Computed values

We ran G0W0@r2SCAN + r2SCAN relaxation energies on a substitutional iridium impurity at the boron site in Al₇BN₈ (No. 8) (ordered alloy) (remark: spin-orbit coupling matters here, and is left out; less sure for a partly filled d or f shell; a charge may not be stable; an unsure finite-size correction; the carriers may be the host's own; the host's gap may be too narrow; not converged with the cell's size; not checked against measurements) and found that its trap level E_t − E_v (3-/4-) is 5.26 eV. We ran DD-r2SCAN on a pair made of a substitutional lithium impurity at the gallium site and beryllium at an interstitial site in wurtzite gallium nitride (No. 186) (spin state with total moment 1 μB for defect charge +1 and 0 μB for defect charge 0) (remark: it has rearranged away from the named sites; the same atoms are lower as another defect) and found that its trap level E_t − E_v (+/0) is 0.51 eV and its trap depth E_c − E_t (+/0) is 3.18 eV.